Simulation summary

Crystal, Symmetry, Theory, Result
Ba2Rh3Bi4, Fmmm, r2SCAN+rVV10, Ba-5d N(E_F) per eV per Ba atom 0.25; Rh-4d N(E_F) per eV per Rh atom 0.67; Bi-6s N(E_F) per eV per Bi atom 0.017; Bi-6p N(E_F) per eV per Bi atom 0.40
K2Be3SiAs4, C222, r²SCAN, average partial charge on potassium by Bader partitioning 0.80 e; average partial charge on beryllium by Bader partitioning 1.58 e; average partial charge on silicon by Bader partitioning 1.23 e; average partial charge on arsenic by Bader partitioning -1.89 e